formula, symmetry, system, theory, result
HfSSe, #12, "two-dimensional structure, 3-layer", PBE+D3(BJ), mean nearest-neighbour distance 2.580 angstrom; thickness excluding van der Waals radii 15.24 angstrom; mean layer spacing 5.989 angstrom
Fe4Co3NiAl8, #221, -, EAM (force field), atomic volume 13.2 A^3/atom
W2MoSi6, #21, "neutral interstitial hydrogen, pure-element reservoirs, 36-atom supercell", DFT-r2SCAN, energy of formation 2.37 eV
hafnium nickel stannide half-Heusler, -, "antimony substitutional on tin, 1 out of 8", DFT-r2SCAN, ΔE_sub -0.05 eV